We ran SevenNet-l3i5 (machine-learned potential) on MgZn₄Se₅ (I4̄, #82) and found that its bulk modulus is 54 GPa.

When In₂GaAlP₃Bi (Cm, #8) is calculated with PBEsol, the bulk modulus is 62 GPa.

We ran PET-OMat-S (machine-learned potential) on Ni₄MnGe₃ (Im3̄m, #229) (remark: not the ground state) and found that its bulk modulus is 142 GPa.

We ran MACE-MPA-0 (machine-learned potential) on YAuSe₂ (R3̄m, #166) and found that its bulk modulus is 49 GPa.

When Pt₂RhAl (P4/mmm, #123) is calculated with PBEsol, the bulk modulus is 252 GPa.

We ran PBEsol on In₇Sn₂ (P3̄1m, #162) and found that its bulk modulus is 48 GPa.

When zinc-blende AlAs (under 6 GPa) is calculated with LDA, the bulk modulus is 100 GPa. When AlAs (zincblende, F-43m) at ambient pressure is measured, the bulk modulus is 77 GPa.

We ran PBEsol on HfNb₂Si₂C₅ (P3m1, #156) and found that its bulk modulus is 194 GPa.

We ran PBEsol on CdIn₂SiAsP₃ (Cm, #8) and found that its bulk modulus is 70 GPa.

We ran r2SCAN on Cu₂MnZrTe₄ (Fmm2, #42) and found that its bulk modulus is 50 GPa.

We ran PBEsol on CaNi₂Si (Pmmn, #59) and found that its bulk modulus is 80 GPa.

We ran PBEsol on ScIr₂Al₃ (P6/mmm, #191) and found that its bulk modulus is 160 GPa.

We ran PBEsol on NbW₄RuC₆ (P6̄m2, #187) and found that its bulk modulus is 378 GPa.

When Ta₃Mo₅ (Im3̄m, #229) is calculated with PBEsol, the bulk modulus is 257 GPa.

When Sc₆Ru₂LiAg₃ (I4mm, #107) is calculated with PET-OMat-S (machine-learned potential), the bulk modulus is 78 GPa.

When TaSiP₂ (Amm2, #38) is calculated with PET-OMAD-S (machine-learned potential), the bulk modulus is 142 GPa.

When Sc₄InAl₃N₈ (R3m, #160) is calculated with PBEsol, the bulk modulus is 222 GPa.

We ran rVV10 on In₂AlGaSSe₃ (Cm, #8) and found that its bulk modulus is 30 GPa.

We ran PBEsol on Rb2Cu2SeTe (P-6m2) and found that its bulk modulus is 35 GPa.

When Zn₂InGa₃O₈ (R3̄m, #166) is calculated with MACE-MPA-0 (machine-learned potential), the bulk modulus is 159 GPa.

When CdGaSbSe (R3m, #160) is calculated with PBEsol, the bulk modulus is 52 GPa.

We ran PBEsol on Ni2PtTe6 (R-3) and found that its bulk modulus is 65 GPa.

We ran BEEF-vdW on Hf₂SeS (Imma, #74) and found that its bulk modulus is 66 GPa.

When Sr3Sc4O9 (R-3m) is calculated with rigid-ion Morse (force field), the bulk modulus is 131 GPa.

We ran PBEsol on SrCaSi (F-43m) and found that its bulk modulus is 35 GPa.

When K₂H₂Se (C2/c, #15) is calculated with MACE-MPA-0 (machine-learned potential), the bulk modulus is 13 GPa.

We ran HISS on Hf4Ni4AlGaSb2 (I-4) and found that its bulk modulus is 148 GPa.

We ran PBEsol on Ta₂VN₃ (Amm2, #38) and found that its bulk modulus is 351 GPa.

When Zr₆RuIn₂ (P6̄2m, #189) is calculated with HSE06, the bulk modulus is 106 GPa.

When Ga₆AlN₇ (R3m, #160) is calculated with PET-MAD-S 1.6 (machine-learned potential), the bulk modulus is 192 GPa.

When Hf₂MoVN₂ (Pm, #6) is calculated with PBEsol, the bulk modulus is 240 GPa.

When ZrTi₂Te₆ (P3̄1m, #162) is calculated with r2SCAN+rVV10, the bulk modulus is 30 GPa.